ωB97M-V//ωB97X-D3(BJ) run on gas-phase dissociative ionization e⁻ + GaCl2(SMe) → GaCl2 + SMe⁺ + 2 e⁻ (remark: not checked against measurements) finished: thermodynamic threshold (T = 0 K) = 12.44 eV
PBE0-D3(BJ)//ωB97X-D3(BJ) run on gas-phase dissociative electron attachment e⁻ + AlH2(OtBu) → AlH2⁻ + OtBu (remark: not checked against measurements) finished: thermodynamic threshold (T = 0 K) = 3.74 eV
CCSD(T)//ωB97X-D3(BJ) run on the gas-phase dissociative ionization e⁻ + Me2C=CH2 → CH3C(CH2)2⁺ + H + 2 e⁻, parent molecule: isobutene finished: thermodynamic threshold (T = 0 K) = 11.64 eV
ωB97M-V//ωB97X-D3(BJ) run on the gas-phase dissociative ionization e⁻ + SiMe2(NEtMe) → SiMe(NEtMe)⁺ + CH3 + 2 e⁻ (remark: not checked against measurements) finished: thermodynamic threshold (T = 0 K) = 9.44 eV
ωB97M-V//ωB97X-D3(BJ) run on Cl⁻ formation from gaseous HfCl2(NH2)2 by electron-induced ion-pair dissociation, leaving HfCl(NH2)2⁺ (remark: not checked against measurements) finished: thermodynamic threshold (T = 0 K) = 8.24 eV
r²SCAN-D4//ωB97X-D3(BJ) run on gas-phase dissociative electron attachment e⁻ + GeHMeCl2 → GeMeCl2 + H⁻ (remark: not checked against measurements) finished: thermodynamic threshold (T = 0 K) = 2.58 eV
ωB97M-V//ωB97X-D3(BJ) run on gas-phase DEA reaction e⁻ + RuBr → Ru + Br⁻ (remark: not checked against measurements; includes a large, rough spin-orbit shift; an atom's spin-orbit lowering may be too small) finished: thermodynamic threshold (T = 0 K) = 0.16 eV
CCSD(T)//ωB97X-D3(BJ) run on H2O⁺ + InCl3 + 2e⁻ fragmentation channel of gas-phase InCl3(OH2) under electron impact (remark: not checked against measurements) finished: thermodynamic threshold (T = 0 K) = 13.34 eV
B2GP-PLYP-D3(BJ)//ωB97X-D3(BJ) run on the gas-phase ion-pair formation e⁻ + Ti(OH)4 → Ti(OH)3⁺ + OH⁻ + e⁻ (remark: not checked against measurements) finished: thermodynamic threshold (T = 0 K) = 10.07 eV
PBE0-D3(BJ)//ωB97X-D3(BJ) run on gas-phase dissociative electron attachment e⁻ + InCl2(NEt2) → InCl(NEt2)⁻ + Cl (remark: not checked against measurements) finished: thermodynamic threshold (T = 0 K) = 1.24 eV
r²SCAN-D4//ωB97X-D3(BJ) run on the gas-phase dissociative ionization e⁻ + Ti(NH3) → Ti⁺ + NH3 + 2 e⁻ (remark: not checked against measurements) finished: thermodynamic threshold (T = 0 K) = 7.07 eV
B2GP-PLYP-D3(BJ)//ωB97X-D3(BJ) run on gas-phase ion-pair formation e⁻ + In(CH2SiMe3)Cl2 → In(CH2SiMe3)Cl⁺ + Cl⁻ + e⁻ (remark: not checked against measurements) finished: thermodynamic threshold (T = 0 K) = 6.96 eV
r²SCAN-D4//ωB97X-D3(BJ) run on the gas-phase dissociative ionization e⁻ + Hf(OEt) → Hf + OEt⁺ (rearranged) + 2 e⁻ (remark: not checked against measurements; an atom's spin-orbit lowering may be too small) finished: thermodynamic threshold (T = 0 K) = 11.54 eV
ωB97M-V//ωB97X-D3(BJ) run on gas-phase ion-pair formation e⁻ + InH2(OEt) → InH2⁻ + OEt⁺ (rearranged) + e⁻ (remark: not checked against measurements) finished: thermodynamic threshold (T = 0 K) = 8.20 eV
r²SCAN-D4//ωB97X-D3(BJ) run on gas-phase negative ion formation via e⁻ + PF2Br → PF2⁻ + Br (remark: not checked against measurements) finished: thermodynamic threshold (T = 0 K) = 2.44 eV
r²SCAN-D4//ωB97X-D3(BJ) run on gas-phase dissociative ionization e⁻ + GaMe2(GeH3) → GaMe2 + GeH3⁺ + 2 e⁻ (remark: not checked against measurements) finished: thermodynamic threshold (T = 0 K) = 10.92 eV